{"formula": "β-Si3N4 (0001) face with 6.0 NH2/nm² plus 6.0 NH/nm², after 4.0/nm² of the NH2 were swapped for F", "case": "one impact of a neutral 50 eV Ar atom, along the normal, aimed 0.1 Å from the highest Si atom, closest distance of the line 0.54 Å to H 0.8 Å above the top and 0.95 Å to N at the top, with the slab at 0 K, depths taken from the host's highest atom, positive beneath, negative above", "xc": "r²SCAN molecular dynamics", "remark": "one trajectory, not a mean", "projectile depth after 0.8 fs [Å]": -3.75, "projectile depth after 5 fs [Å]": -3.10, "projectile depth after 9.2 fs [Å]": -2.45, "projectile depth after 13.4 fs [Å]": -1.81, "projectile depth after 18 fs [Å]": -1.18, "projectile depth after 23.3 fs [Å]": -0.57}
{"formula": "p(2×2) asymmetric-dimer model of clean Si(100)", "case": "one impact of a neutral 25 eV Br atom, incidence along the surface normal, impact parameter 1.79 Å with respect to first-layer Si and 0.84 Å with respect to Si at 1.4 Å depth, surface temperature 0 K, depth counted downward from the top host atom", "xc": "r²SCAN molecular dynamics", "remark": "one trajectory, not a mean", "projectile depth after 1.1 fs [Å]": -3.51, "projectile depth after 9.1 fs [Å]": -2.88, "projectile depth after 17 fs [Å]": -2.25, "projectile depth after 24.8 fs [Å]": -1.62, "projectile depth after 32.6 fs [Å]": -0.99, "projectile depth after 38.5 fs [Å]": -0.54}